DFT results

PBEsol gives Al<sub>4</sub>Cu<sub>2</sub>Ti in R-3m, no. 166 a heat of formation of -0.3 eV per atom. LDA predicts that In<sub>2</sub>MoNaF<sub>6</sub> in Fm-3m, no. 225 (remark: doubtful: it includes the strain energy of another functional's geometry) has a heat of formation of -2.2 eV per atom. PBEsol gives CdBe3S3Te in R3m a heat of formation of -0.7 eV per atom. r2SCAN gives KSeO2F in P21/m a heat of formation of -1.7 eV per atom. PET-OMat-S (machine-learned potential) gives Co<sub>2</sub>Np in R-3m, no. 166 (remark: doubtful) a heat of formation of -0.1 eV per atom. MACE-MPA-0 (machine-learned potential) predicts that Zr<sub>2</sub>Si<sub>3</sub>C<sub>5</sub> in I-4m2, no. 119 has a heat of formation of -0.1 eV per atom. r2SCAN predicts that Li4Co3IrTe8 in R-3m has a heat of formation of -0.3 eV per atom. PBEsol gives Pt5Ag3 in R-3m a heat of formation of 0.0 eV per atom. PBEsol+D3 gives Cu2CdPbTe4 in I-42m (remark: doubtful: it includes the strain energy of another functional's geometry) a heat of formation of -0.1 eV per atom. r2SCAN predicts that Cu<sub>4</sub>LiS<sub>4</sub> in P-3m1, no. 164 has a heat of formation of -0.5 eV per atom. MACE-MPA-0 (machine-learned potential) gives PtMn<sub>4</sub>TaC<sub>2</sub> in Immm, no. 71 a heat of formation of -0.2 eV per atom. PET-OMat-S (machine-learned potential) gives HgNi<sub>2</sub>Co in P4/mmm, no. 123 a heat of formation of 0.2 eV per atom.